Within B3LYP-D4/C-PCM with no outer waters, aqueous [Ga(C2H7NO)(H2O)4]³⁺ (octahedral, singlet, ligand bound by 1 alcohol OH and 1 amine N, protonated at coordinated alcohol O; ligand, in any protonation state: ethanolamine) is found to have a highest harmonic wavenumber of 3784 cm-1. Within B3LYP-D4/C-PCM with no outer waters, aqueous-phase [Hf(C4H3O6)(OH)2(H2O)]− (distorted octahedral, singlet, ligand bound by 1 alcohol O and 2 carboxyl O, protonated at alcohol O; ligand, in any protonation state: L-tartrate) is found to have a highest harmonic wavenumber of 3851 cm-1. [WO2(C2H4O2)(OH)2(H2O)] dissolved in water (distorted octahedral, singlet, ligand bound by 1 carboxyl O, protonated at carboxyl O; ligand, in any protonation state: acetate) was studied in B3LYP-D4/C-PCM with no outer waters, where its highest harmonic wavenumber equals 3821 cm-1. SO3²⁻ in aqueous solution (singlet; ligand, in any protonation state: sulfite) was studied in B3LYP-D4/C-PCM with no outer waters, where its highest harmonic wavenumber equals 902 cm-1. aqueous [WF7]⁻ (capped octahedral, singlet) was studied in B3LYP-D4/C-PCM with no outer waters, where its highest harmonic wavenumber equals 681 cm-1. Within B3LYP-D4/C-PCM with no outer waters, aqueous [VO(OH)3(H2O)]⁻ (distorted trigonal bipyramidal, doublet) is found to have a highest harmonic wavenumber of 3820 cm-1. Within B3LYP-D4/C-PCM with no outer waters, [B(C6H6O7)(OH)(H2O)] dissolved in water (tetrahedral, singlet, ligand bound by 1 alcohol O and 1 carboxyl O, protonated at carboxyl O ×2; ligand, in any protonation state: citrate) is found to have a highest harmonic wavenumber of 3827 cm-1. Within B3LYP-D4/C-PCM with no outer waters, the [Cu(C4H13N3)(H2O)2]2+ cation in aqueous media (square pyramidal, doublet, ligand bound by 3 amine N; ligand, in any protonation state: diethylenetriamine) is found to have a highest harmonic wavenumber of 3837 cm-1. Within B3LYP-D4/C-PCM with no outer waters, [Ta(H2PO2)(OH)4(H2O)] dissolved in water (octahedral, singlet, ligand bound by 1 O; ligand, in any protonation state: hypophosphite) is found to have a highest harmonic wavenumber of 3834 cm-1. Within B3LYP-D4/C-PCM with no outer waters, [RuF(OH)5]2- in aqueous media (oct., spin mult. 3) (remark: a species may have a lower form) is found to have a highest harmonic wavenumber of 3775 cm-1. [SiF6]2- in aqueous media (octahedral structure, 2S + 1 = 1) was studied in B3LYP-D4/C-PCM with no outer waters, where its highest harmonic wavenumber equals 676 cm-1. the aqueous species Fe(C2H3N3)2(H2O)4³⁺ (octahedral, sextet, ligand bound by 2 ring N, protonated at ring N ×2; ligand, in any protonation state: 1,2,4-triazole) was studied in B3LYP-D4/C-PCM with no outer waters, where its highest harmonic wavenumber equals 3791 cm-1.